When AlH3(N(CH3)3) adsorbed on Al-terminated Al3Ti(110) precovered with 3.6 N(CH3)2 per nm² (1.4 nm² cell) is calculated with rev-vdW-DF2 (remark: an adsorbed state may be short-lived; it may split as it lands), the r(Al–N) within the adsorbate is 2.06 Å, the r(C–N) within the adsorbate is 1.48 Å and the r(Al–H) within the adsorbate is 1.61 Å.